Calculated properties

Q: What does PBEsol give for CdHgSTe [Pmm2] (under +2% of biaxial strain in the (001) plane ({001} on the underlying tetragonal axes))?
A: The calculated gap between filled and empty levels is 0.000 eV.

Q: What does PBE give for marcasite-type RuSb2?
A: The calculated gap between filled and empty levels is 0.020 eV.

Q: What does LDA give for Cd2HgS2Te [P3m1, no. 156]?
A: The calculated gap between filled and empty levels is 0.000 eV.

Q: What does SCAN give for a Sb-on-Te substitution (Sb_Te) (site 2 of 3) in Mo2STe3 [P3m1, no. 156] (1-in-12 replacement)?
A: The calculated gap between filled and empty levels is 0.000 eV.

Q: What does PBE give for Se substituting for Sb (next to 1 Al and 3 Ga) in GaAl2AsSb2 [P3m1] (1 in 8)?
A: The calculated gap between filled and empty levels is 0.000 eV.

Task: estimate the LDA result for a Hg-on-Ga substitution (Hg_Ga) in CuAu-ordered Ga2PAs [P-4m2, no. 115] (x_Hg = 25%).
Answer: calculated gap between filled and empty levels 0.000 eV

Q: What does PBEsol give for the neutral Sb vacancy (V_Sb) (site 2 of 2) in Sb4Se3Te3 [P-1, no. 2] (periodic cell with 30 atoms)?
A: The calculated gap between filled and empty levels is 0.000 eV.

Task: estimate the WC result for the neutral Ni vacancy (V_Ni) (3-fold site) in Ni20B6Sn3 [Fm-3m, no. 225] (periodic cell with 29 atoms).
Answer: calculated gap between filled and empty levels 0.000 eV

Q: What does rev-vdW-DF2 give for P substituting for S in Sn3S2Se4 [P-3m1] (25% P)?
A: The calculated gap between filled and empty levels is 0.000 eV.

Q: What does AM05 give for NbP [I41md, no. 109]?
A: The calculated gap between filled and empty levels is 0.055 eV.

Task: estimate the PBE+D3(BJ) result for the neutral Se vacancy (V_Se) (site 1 of 3) in TiSn2Se6 [P-3m1, no. 164] (periodic cell with 36 atoms) (remark: doubtful: the cells may differ in a second way, such as a distortion that only some of them made, so their differences needn't come from the stated change).
Answer: calculated gap between filled and empty levels 0.091 eV

Q: What does HSE06+D3(BJ) give for Ge substituting for N (next to 1 Ga and 3 In) in InGaAlN3 [P3m1] (1 in 18)?
A: The calculated gap between filled and empty levels is 0.000 eV.

Q: What does PBE0 give for a N-on-O substitution (N_O) (site 3 of 3) in BaSrTi2O6 [Amm2, no. 38] (x_N = 8.33%) (remark: doubtful: the step to a band edge, which was taken from another method's bands, may not hold here)?
A: The calculated gap between filled and empty levels is 0.000 eV.

Q: What does PBEsol+D3(BJ) give for a Si-on-N substitution (Si_N) (site 4 of 8) in GaAl7N8 [Cm, no. 8] (x_Si = 12.5%)?
A: The calculated gap between filled and empty levels is 0.000 eV.

Task: estimate the r2SCAN+D4 result for the neutral Se vacancy (V_Se) (site 2 of 3) in In3GaSe3S [P3m1, no. 156] (periodic cell with 32 atoms).
Answer: calculated gap between filled and empty levels 0.198 eV

Q: What does PBE give for a Si-on-In substitution (Si_In) (site 2 of 3) in In5P3As2 [I-4m2, no. 119] (x_Si = 20%)?
A: The calculated gap between filled and empty levels is 0.000 eV.

Task: estimate the PBEsol result for the neutral S vacancy (V_S) (site 4 of 4) in Pb5Sn2S4Se3 [C2, no. 5] (periodic cell with 28 atoms).
Answer: calculated gap between filled and empty levels 0.000 eV

Task: estimate the r²SCAN result for an O-on-As substitution (O_As) (8-fold site) in RbZn4As3 [P4/mmm, no. 123] (1-in-12 replacement).
Answer: calculated gap between filled and empty levels 0.000 eV

Task: estimate the HSE06 result for a neutral Ti vacancy in ZrTiO4 [Pmc21] (24-atom cell).
Answer: calculated gap between filled and empty levels 2.026 eV, net spin moment of the cell 2 μB and largest spin moment on one atom 0.933 μB

Task: estimate the PBE result for substitutional C (C_Ge) in diamond-cubic Ge [Fd-3m, no. 227] (1-in-32 replacement).
Answer: calculated gap between filled and empty levels 0.000 eV

Task: estimate the LDA result for a Mg-on-In substitution (Mg_In) in InGaPAs [R3m, no. 160] (1-in-7 replacement).
Answer: calculated gap between filled and empty levels 0.000 eV

Task: estimate the PBE result for a neutral Ga vacancy (site 1 of 2) in InGa3As2Sb2 [Amm2] (32-atom cell).
Answer: calculated gap between filled and empty levels 0.000 eV

Task: estimate the GFN1-xTB (tight binding) result for Ge3Si [P3m1, no. 156].
Answer: calculated gap between filled and empty levels 0.123 eV

Q: What does PBE+D3(BJ) give for Cd substituting for Ga in InGaSe2 [P-6m2] (1 in 8) (remark: doubtful: the moment doesn't fit the electron count, so bands are partly filled on this k-mesh)?
A: The calculated gap between filled and empty levels is 0.000 eV.